First-principles data

* orthorhombic HfIrAl2 (space group Cmcm, #63): r2SCAN+rVV10 mean density of states in a window of roughly ±0.4 eV centred on E_F 0.426 states/eV per atom